First-principles data

Calculations on C10H10Cu2O12 (P2_1/c) with HSE06 hybrid DFT yield a computed band gap E_g of 3.7 eV. Calculations on Sc6Pd5Au (Cmmm) with r2SCAN meta-GGA yield a computed band gap E_g of 0.0 eV. With HSE06 hybrid DFT, we obtain for CoHC5O4 (C2/m) a computed band gap E_g of 2.9 eV. With HSE06 hybrid DFT, we obtain for YbP5 (P21) a computed band gap E_g of 0.4 eV.